Relaxed structures from a DFT study of an O vacancy near the interface of orthorhombic Hf0.5Zr0.5O2(100) on amorphous Al2O3

They can include metastable forms and reference structures, such as a clean host or a free molecule. Learned potentials proposed many of the starting structures, and made any amorphous part.

A periodic cell (Al108Hf50O361Zr50), relaxed in HSE06:
569
Lattice="11.3553 11.343 0 -11.2586 11.343 0 0 0 24.4208" pbc="T T T"
O 7.154 15.27 0.049
O -2.708 6.131 0.149
O -7.673 8.17 0.119
O -3.853 8.753 0.147
O 4.468 10.729 0.057
O -6.812 10.774 0.085
O -4.992 12.899 0.097
O 6.309 12.855 0.111
O 1.357 3.38 0.169
O 3.634 8.162 0.153
O 1.332 14.8 0.173
O 6.927 8.639 0.322
O -1.225 10.102 0.341
O 10.034 10.062 0.319
O -6.57 15.738 0.263
O 4.753 15.83 0.264
O -0.192 6.486 0.536
O -9.503 10.986 0.536
O 9.075 13.548 0.532
O -2.164 13.585 0.531
O -0.293 17.831 0.522
O 1.914 11.057 0.589
Zr 6.42 10.941 0.894
Zr -4.831 11.027 0.904
Zr -2.448 4.269 1.137
Zr 4.114 6.366 1.095
Zr -9.353 12.993 1.145
Zr 1.975 13.057 1.144
Zr -2.435 15.604 1.095
Zr 4.201 17.714 1.071
Zr -0.205 8.404 1.199
Zr -0.145 19.712 1.219
Hf 1.036 5.079 1.415
Hf -5.725 14.326 1.446
Hf 1.074 16.447 1.433
Hf -3.743 7.246 1.511
Hf -8.038 9.731 1.457
Hf 3.259 9.71 1.454
Hf -1.309 11.923 1.48
Hf 5.609 14.321 1.471
Hf 9.904 11.966 1.555
Hf -3.604 18.748 1.69
O -7.478 13.154 1.817
O 3.834 13.173 1.853
O 6.022 6.262 2.023
O 8.165 10.915 1.969
O -3.117 10.981 1.952
O -0.681 4.046 2.09
O 1.54 8.601 2.081
O -0.663 15.421 2.066
O 1.599 19.93 2.051
O -5.374 6.245 2.256
O -1.859 7.937 2.41
O 0.413 1.149 2.491
O 2.758 5.635 2.525
O -6.201 10.206 2.451
O 5.094 10.181 2.477
O 0.484 12.49 2.481
O -3.944 14.772 2.491
O 2.831 16.999 2.529
O -1.765 19.328 2.477
O 7.36 14.757 2.566
O -7.453 8.012 2.745
O -5.195 12.561 2.722
O 6.104 12.558 2.746
O -2.848 17.032 2.74
O 1.619 3.39 2.784
O -2.943 5.677 2.789
O 3.857 7.963 2.761
O -0.701 10.265 2.831
O 1.651 14.772 2.769
O -0.654 21.628 2.832
O 0.381 6.382 3.128
O -4.184 8.577 3.119
O -8.646 10.94 3.115
O 0.425 17.766 3.089
O 2.678 10.904 3.174
O -1.841 13.092 3.198
O 9.441 13.083 3.233
O 4.936 15.318 3.196
O -6.367 15.365 3.16
O 7.147 8.599 3.257
Zr -2.474 9.668 3.696
Zr -6.891 11.968 3.724
Zr 4.397 11.975 3.734
Zr -0.166 2.893 3.781
Zr 2.095 7.424 3.787
Zr 8.87 9.726 3.791
Zr -0.133 14.224 3.756
Zr -4.661 16.47 3.791
Zr 2.172 18.776 3.793
Zr -4.717 5.133 3.85
Hf -3.669 13.167 4.048
Hf 3.074 4.087 4.098
Hf -1.424 6.37 4.073
Hf -5.961 8.646 4.085
Hf 5.303 8.666 4.111
Hf -10.475 10.908 4.094
Hf 0.832 10.895 4.098
Hf 7.596 13.193 4.09
Hf 3.126 15.432 4.107
Hf -1.352 17.705 4.105
O 5.456 6.589 4.626
O -3.558 11.117 4.63
O -8.041 13.373 4.622
O 3.243 13.375 4.629
O 1.004 20.214 4.647
O -1.291 4.341 4.675
O -5.845 6.618 4.716
O 0.963 8.864 4.666
O 7.745 11.137 4.672
O -1.231 15.691 4.665
O 0.168 1.283 5.125
O 2.429 5.822 5.12
O -2.075 8.11 5.085
O -6.597 10.388 5.112
O 4.699 10.398 5.146
O 0.215 12.631 5.115
O -4.302 14.896 5.115
O 2.472 17.174 5.121
O -2.021 19.453 5.117
O 6.988 14.889 5.189
O 1.33 3.548 5.405
O -3.202 5.836 5.379
O -7.741 8.124 5.386
O 3.58 8.117 5.396
O -0.922 10.375 5.422
O 10.371 10.38 5.42
O -5.423 12.641 5.378
O 5.866 12.641 5.401
O 1.375 14.895 5.405
O -3.153 17.185 5.351
O -0.168 6.581 5.816
O -4.672 8.862 5.809
O 6.601 8.854 5.848
O -9.193 11.098 5.826
O -2.401 13.385 5.813
O 8.908 13.39 5.837
O -6.897 15.639 5.818
O 4.401 15.645 5.836
O -0.108 17.924 5.811
O 2.098 11.095 5.851
Zr -2.554 4.093 6.415
Zr 4.24 6.353 6.392
Zr -0.291 8.636 6.4
Zr -4.781 10.9 6.389
Zr 6.508 10.901 6.418
Zr -9.295 13.135 6.403
Zr 2.007 13.135 6.403
Zr -2.511 15.433 6.395
Zr 4.287 17.708 6.41
Zr -0.239 19.981 6.413
Hf 0.971 5.148 6.723
Hf -3.534 7.424 6.713
Hf -8.033 9.698 6.744
Hf -1.268 11.964 6.713
Hf 10.031 11.974 6.733
Hf -5.759 14.216 6.726
Hf 1.024 16.48 6.727
Hf -3.486 18.77 6.716
Hf 3.265 9.697 6.759
Hf 5.545 14.223 6.754
O 6.086 6.263 7.232
O -0.718 3.997 7.31
O -5.22 6.27 7.263
O 1.54 8.596 7.309
O -2.981 10.837 7.315
O 8.323 10.834 7.329
O -7.467 13.073 7.303
O 3.833 13.072 7.316
O -0.68 15.341 7.3
O 1.591 19.943 7.302
O 0.465 1.124 7.725
O 2.747 5.677 7.694
O 0.507 12.466 7.725
O -3.997 14.765 7.723
O 2.788 17.015 7.707
O -1.772 7.957 7.762
O -6.248 10.213 7.793
O 5.055 10.21 7.821
O 7.317 14.76 7.764
O -1.718 19.302 7.77
O -2.849 5.677 7.991
O -7.402 7.962 8.006
O 3.909 7.96 8.013
O -0.653 10.209 8.027
O -5.109 12.502 8.042
O -2.804 17.024 7.979
O -0.602 21.555 8.027
O 1.624 3.399 8.056
O 6.194 12.5 8.058
O 1.661 14.743 8.056
O 0.399 6.295 8.454
O -4.124 8.527 8.453
O 7.186 8.516 8.467
O -8.605 10.822 8.494
O 2.701 10.818 8.509
O -1.846 13.122 8.472
O 9.467 13.118 8.489
O -6.346 15.334 8.476
O 4.959 15.337 8.493
O 0.441 17.644 8.45
Zr -4.667 5.159 9.017
Zr 2.139 7.383 9.01
Zr -6.857 11.927 9.049
Zr -0.145 14.209 9.045
Zr -4.622 16.503 9.001
Zr 2.18 18.726 9.01
Zr -0.183 2.871 9.05
Zr -2.447 9.711 9.08
Zr 8.857 9.714 9.091
Zr 4.445 11.925 9.064
Hf -10.467 10.816 9.298
Hf 0.834 10.811 9.298
Hf 3.12 4.001 9.368
Hf -1.407 6.388 9.355
Hf -5.907 8.576 9.406
Hf 5.399 8.578 9.416
Hf -3.637 13.186 9.414
Hf 7.668 13.191 9.43
Hf 3.158 15.345 9.371
Hf -1.364 17.736 9.356
O -5.912 6.54 9.832
O 5.399 6.536 9.827
O 0.956 8.81 9.927
O -8.043 13.312 9.949
O 1 20.157 9.924
O -1.217 4.366 10.007
O -3.575 11.169 9.979
O 7.732 11.171 9.994
O 3.261 13.315 9.954
O -1.171 15.714 9.997
O 2.479 5.733 10.234
O 2.517 17.077 10.237
O 0.219 1.196 10.291
O 0.262 12.536 10.291
O -4.2 14.936 10.317
O 7.092 14.933 10.348
O -1.99 8.116 10.415
O -1.944 19.463 10.422
O -3.223 5.883 10.549
O -6.548 10.335 10.507
O 4.757 10.336 10.526
O -3.178 17.232 10.547
O -0.981 10.432 10.631
O 10.322 10.438 10.636
O 1.324 3.484 10.726
O -7.766 8.062 10.663
O 3.548 8.061 10.674
O -5.503 12.693 10.726
O 5.802 12.689 10.738
O 1.367 14.824 10.721
O -4.512 8.899 11.008
O 6.799 8.903 11.018
O -0.167 6.614 11.177
O -9.181 10.929 11.191
O 2.124 10.925 11.205
O -2.354 13.365 11.161
O 8.953 13.366 11.173
O -6.871 15.577 11.227
O 4.424 15.58 11.234
O -0.125 17.96 11.178
Zr -9.383 12.902 11.532
Zr 1.924 12.898 11.53
Zr 4.115 6.276 11.641
Zr 4.158 17.622 11.637
Zr -2.678 4.156 11.663
Zr -0.233 8.755 11.651
Zr -4.781 10.86 11.705
Zr 6.522 10.86 11.721
Zr -2.631 15.504 11.65
Zr -0.19 20.1 11.652
Hf 0.802 5.053 11.897
Hf 0.849 16.395 11.891
Hf -3.423 7.415 11.96
Hf -3.374 18.761 11.971
Hf -7.91 9.539 12.114
Hf 3.402 9.537 12.132
Hf -1.248 11.953 12.177
Hf 10.057 11.953 12.191
Hf -5.936 14.069 12.236
Hf 5.373 14.074 12.237
O -5.396 6.841 12.339
O 5.91 6.848 12.345
O -0.853 4.129 12.664
O 2.361 5.926 12.729
O -2.859 10.678 12.706
O 8.446 10.688 12.737
O -0.812 15.469 12.653
O 2.405 17.28 12.723
O 1.514 8.536 12.796
O -7.848 13.327 12.768
O 3.457 13.326 12.767
O 1.561 19.882 12.787
O 0.382 1.652 12.929
O 0.432 12.989 12.925
O -4.157 14.724 12.961
O 7.15 14.715 12.973
O -2.992 5.705 13.099
O -1.623 8.079 13.123
O -0.182 10.351 13.112
O -2.943 17.049 13.104
O -1.576 19.434 13.132
O -0.127 21.701 13.11
O -6.098 9.791 13.179
O 5.215 9.789 13.196
O -5.146 12.251 13.221
O 6.155 12.253 13.24
O -7.486 7.707 13.429
O 3.823 7.703 13.44
O -3.91 8.251 13.831
O 7.393 8.259 13.84
O -1.882 1.976 13.921
O 1.363 3.876 13.928
Al -5.673 7.801 13.887
Al 5.634 7.804 13.903
O -8.43 10.441 13.9
O 2.88 10.43 13.923
O -1.833 13.317 13.906
Al -0.295 14.327 13.943
O 1.403 15.241 13.882
Al -0.346 2.989 13.956
Al 2.163 18.505 14.044
Al 2.117 7.157 14.054
Al -2.623 9.503 14.076
Al 8.668 9.511 14.107
O 4.457 15.144 14.139
O -6.85 15.151 14.139
Al 2.888 2.911 14.193
Al 1.205 9.903 14.202
Al 2.922 14.268 14.176
Al 1.256 21.255 14.194
Al -3.341 14.074 14.364
Al 7.951 14.052 14.381
O 0.314 6.371 14.47
O 0.362 17.72 14.471
Al -3.627 5.74 14.745
Al -1.13 7.347 14.738
Al -1.076 18.705 14.741
O -5.377 6.083 14.791
O 5.933 6.077 14.793
Al -3.571 17.084 14.757
Al -4.848 11.673 14.852
Al 6.439 11.662 14.869
Al -7.084 9.941 15.001
Al 4.208 9.93 15.045
Al 4.468 5.184 15.205
Al 4.527 16.517 15.205
O 1.594 8.416 15.296
O -3.519 10.546 15.257
O 7.779 10.552 15.303
O 1.638 19.767 15.283
O -3.237 4.136 15.416
Al 0.968 4.972 15.419
O 2.757 5.826 15.354
O -1.267 9.043 15.395
O -3.156 15.479 15.43
Al 1.013 16.308 15.4
O 2.811 17.156 15.35
O -1.219 20.404 15.403
O -6.028 8.521 15.486
O 5.279 8.517 15.511
O 7.043 13.138 15.536
O -4.261 13.163 15.506
O 2.322 13.485 15.525
O -0.511 3.884 15.598
O -10.527 10.975 15.637
O 0.778 10.961 15.64
O -8.893 13.434 15.55
O -0.449 15.208 15.588
O -2.38 6.583 15.737
O -2.337 17.958 15.734
O -6.236 11.31 15.806
O 5.065 11.298 15.843
O -8.062 9.926 16.521
Al -9.576 12.233 16.5
Al 1.679 12.265 16.483
Al -0.286 9.945 16.591
O 3.242 9.903 16.565
Al -0.246 21.316 16.587
Al -1.959 4.002 16.651
Al -1.875 15.3 16.674
Al -3.089 10.286 16.95
Al 2.26 19.977 16.942
O 4.443 4.892 16.957
Al -5.182 8.13 16.991
Al 6.113 8.146 17.032
Al 2.206 8.609 16.967
Al 8.197 10.314 17.007
O 4.498 16.227 16.956
O 1.18 5.225 17.239
Al -3.925 13.326 17.204
Al 7.362 13.306 17.239
O 1.22 16.581 17.218
O -2.241 2.335 17.265
O -3.447 8.61 17.321
O 7.853 8.633 17.349
O -2.179 13.65 17.32
O -4.666 6.446 17.435
O -1.493 10.879 17.432
O -4.605 17.796 17.418
Al 2.929 5.66 17.526
O 9.818 10.921 17.456
Al -6.955 10.977 17.489
Al 4.328 10.979 17.53
Al 2.975 16.998 17.481
O 0.494 1.409 17.729
Al -2.756 6.862 17.692
O -3.972 11.619 17.729
O 0.491 12.738 17.73
Al -2.702 18.224 17.669
O 3.091 7.378 17.823
O 0.703 9.123 17.809
O 2.846 12.016 17.793
O 3.137 18.721 17.769
O 0.765 20.512 17.799
O -5.956 9.397 17.921
O 7.344 11.626 17.85
O -8.456 11.964 17.852
O 6.472 14.537 17.948
O -4.81 14.554 17.948
Al -5.317 16.204 17.902
Al 5.988 16.186 17.927
O -2.369 5.057 17.999
O 5.323 9.379 17.988
O -2.27 16.418 17.981
Al -1.171 1.239 18.151
O -0.979 7.1 18.281
Al -1.158 12.491 18.274
O -0.925 18.496 18.257
Al 0.227 5.822 18.627
Al 0.273 17.202 18.59
O -6.194 11.598 19.012
O 5.088 11.541 19.085
Al 1.679 12.451 19.114
Al -9.602 12.427 19.16
O 3.097 5.325 19.327
Al 0.033 8.306 19.319
O 3.155 16.687 19.304
Al 0.092 19.685 19.291
Al -4.353 11.434 19.446
O 1.21 6.968 19.531
O 1.265 18.352 19.49
Al -6.292 9.217 19.61
Al 6.919 11.378 19.59
O -3.338 6.785 19.735
Al 4.949 9.232 19.687
O 1.713 14.205 19.734
O -5.416 16.298 19.658
O 5.891 16.27 19.693
O -3.267 18.166 19.687
O -1.153 2.039 19.77
O 1.644 2.822 19.759
O -0.486 4.677 19.761
O -8.072 9.201 19.834
O -1.062 13.475 19.802
O -0.404 16.077 19.751
Al 3.111 18.588 19.752
Al 3.054 7.236 19.851
O -6.317 7.476 19.878
O 5 7.477 19.948
O -10.761 11.188 19.941
O 0.46 11.184 19.885
O -2.465 11.537 19.943
Al -2.211 16.48 19.932
Al -2.29 5.107 19.966
O 3.181 9.201 19.986
O -1.514 8.885 20.104
O 8.75 11.465 20.136
O -1.433 20.28 20.11
O -6.832 14.152 20.242
O -3.207 3.654 20.328
Al 3.028 3.855 20.251
O -4.858 10 20.349
O -4.439 12.958 20.339
O 4.471 14.14 20.348
O -3.154 15.056 20.321
Al 3.097 15.217 20.25
Al 0.04 3.147 20.411
Al -5.009 6.447 20.361
Al 6.34 6.448 20.361
O 2.767 11.894 20.394
Al -6.815 12.408 20.432
O 6.795 12.933 20.447
Al 0.135 14.561 20.415
Al -5.003 14.7 20.372
O 6.382 9.938 20.496
O -8.495 11.886 20.508
Al 4.439 12.372 20.496
Al 6.287 14.69 20.474
Al -1.078 10.564 20.623
Al 10.266 10.626 20.609
Al -2.657 13.332 20.636
Al -9.233 10.242 20.732
Al 8.602 13.266 20.674
Al 1.935 10.314 20.77
O 0.876 20.306 20.948
O 0.776 8.929 20.962
Al -2.343 19.051 21.088
Al -2.391 7.681 21.152
O -1.857 17.381 21.498
O -1.974 5.976 21.566
O 3.16 7.053 21.84
O 3.073 18.536 21.822
O 2.563 15.661 21.944
O 2.504 4.25 21.953
O 4.82 11.476 22.008
O -6.252 11.632 21.953
O -4.573 17.396 22.03
O 0.176 2.734 22.125
O -4.892 6.255 22.096
O -3.549 8.694 22.065
Al -4.972 10.285 22.094
O 0.25 14.182 22.141
O 7.733 8.547 22.175
O -5.17 14.746 22.21
Al 6.052 10.033 22.261
O 6.235 14.868 22.292
Al 0.315 8.11 22.435
O -8.522 10.096 22.416
O -1.038 10.562 22.367
O 10.332 10.639 22.367
O -2.535 13.426 22.416
O 8.754 13.391 22.447
Al 0.386 19.469 22.388
O 0.498 6.351 22.459
O -6.002 8.892 22.549
O 1.99 10.735 22.501
O 0.535 17.715 22.474
Al 2.147 5.872 22.669
Al 2.191 17.256 22.667
Al -7.698 8.56 22.814
O -1.334 19.407 22.807
Al 1.754 2.953 22.922
O -1.416 7.98 22.887
Al 4.32 7.987 22.914
Al 1.824 14.376 22.951
Al -4.712 7.783 23.131
Al -7.609 11.482 23.102
Al 8.949 9.698 23.205
Al 3.457 11.48 23.197
Al -1.201 17.421 23.225
Al -1.237 6.022 23.301
Al 7.004 7.354 23.322
O -3.856 10.882 23.348
Al -4.046 13.816 23.3
Al -5.361 16.194 23.29
Al -1.143 2.479 23.449
Al -2.398 9.626 23.362
O 7.383 10.711 23.369
O -8.544 12.927 23.396
Al 7.273 13.822 23.371
Al -1.072 13.862 23.433
Al 6.097 16.325 23.427
O 2.86 13.109 23.519
Al 0.493 10.733 23.601
O -1.334 15.671 23.75
O -1.268 4.243 23.789
O 5.339 6.606 23.778
O 0.868 20.298 23.833
Al 0.32 22.043 23.824
O 0.812 8.93 23.874
O -0.172 1.087 24.24
O -0.068 12.44 24.177
O -5.389 6.677 24.343
O -4.144 15.308 24.345
O -2.949 17.777 24.332
O 2.417 5.796 24.397
O 2.435 17.199 24.404
